DFT results

We ran r²SCAN on dissolved Cu in Ta4N3 [I4/mmm] (an ordered alloy, rich limits set by the pure elements or spontaneous vacancies, ignoring other compounds) (remark: not checked against measurements; this route is in doubt) and found that its equilibrium interstitial diffusion activation energy Q in the Ta-rich limit, measured from its lowest-energy site is 6.30 eV and its equilibrium interstitial diffusion activation energy Q in the N-rich limit, measured from its lowest-energy site is 6.58 eV.

We ran RPBE on r2SCAN geometries on dissolved Ta in TiSi2 [Fddd] (rich limits set by the pure elements or spontaneous vacancies, ignoring other compounds) (remark: not checked against measurements; a lower, disordered structure isn't counted; this route is in doubt) and found that its equilibrium interstitial diffusion activation energy Q in the Ti-rich limit, measured from its lowest-energy site is 4.07 eV and its equilibrium interstitial diffusion activation energy Q in the Si-rich limit, measured from its lowest-energy site is 5.62 eV.